Computed values

VCrC$_{2}$ (P4/mmm, tetragonal) by DFT-PBEsol → D$_{calc}$ 6.22 g/cm3, energy above the lowest-energy combination of other phases 172 meV/atom, electronic DOS g(E$_{F}$) 0.73 per eV per atom
Ti$_{3}$FeAs$_{2}$ (P-4m2, tetragonal) by DFT-r2SCAN → V/N 15.2 Å³ per atom
Heusler MgNi$_{2}$Sb (331) surface, nonmagnetic calculation by DFT-PBEsol (remark: perhaps lowered by a distortion) → γ$_{surf}$ 0.99 J m⁻²
yttrium molybdate (Pba2, orthorhombic) by DFT-HSE06 → calculated min. direct gap 5.04 eV, calculated band gap with SOC 5.03 eV; vs observed: Y2Mo3O12 (phase not stated): optical gap 4.1 eV (undoped, sol-gel sample, absorbs water, optical absorption)
LiSrYS$_{3}$ (301) surface (Pnma, orthorhombic) by DFT-r2SCAN → γ$_{surf}$ 0.68 J m⁻²
InTa3O9 (P21/m) by DFT-r2SCAN → magnetic moment per atom 0.00 Bohr magnetons per atom
ordered PrTe0.5S0.5 (R3m) by r2SCAN+rVV10 → B$_{0}$ 75 GPa
AgZnInSe$_{3}$ (001) surface (I-42d, tetragonal) by r2SCAN+rVV10 → γ$_{surf}$ 0.57 J m⁻²